wurtzite ZnO (P63mc), As on O's site, charge +1, spin 1, about C1 symmetry, nucleus: Zn with 3 O at 1.92 Å and 1 As at 2.47 Å, 2.47 Å from the atom with the most spin / hybrid DFT (HSE06) (remark: the isotropic part lacks core polarization) / principal component of A(⁶⁷Zn) with the smallest absolute value: 6.01 MHz / intermediate-magnitude principal value of the ⁶⁷Zn hyperfine tensor: -10.0 MHz / zinc-67 hyperfine interaction along the principal axis of strongest coupling: -10.4 MHz